{"formula": "transition state of the gas-phase silylation Rh(hfac)(CO)2 + SiH2Cl2 → Rh(SiHCl2)(CO)2 + Hhfac", "case": "singlet path, step 1 of 2; Hhfac: hexafluoroacetylacetone (enol), hfac: hexafluoroacetylacetonate", "xc": "ωB97X-D3(BJ)", "Rh-O distance (bond that the reaction breaks) [Å]": 2.04, "Rh-O Mayer bond order (bond that the reaction breaks)": 0.67, "H-Si distance (bond that the reaction breaks) [Å]": 1.57, "H-Si Mayer bond order (bond that the reaction breaks)": 0.62, "Rh-Si distance (bond that the reaction forms) [Å]": 2.54, "Rh-Si Mayer bond order (bond that the reaction forms)": 0.49}